Formula	Symmetry	System	Theory	Remark	Principal ⁷⁵As hyperfine value (smallest in size) [MHz]	Principal ⁷⁵As hyperfine value (middle in size) [MHz]	Principal ⁷⁵As hyperfine value (largest in size) [MHz]
wurtzite GaN	P63mc	As on N's site next to interstitial H, charge 0, spin 1/2, about Cs symmetry, nucleus: As with 4 Ga at 2.27 to 2.30 Å, part of the defect, 3.21 Å from the atom with the most spin	HSE	this charge is never the stable one; the isotropic part lacks core polarization; in a test radical the isotropic part was over 25% off the all-electron value	6.40	6.49	7.49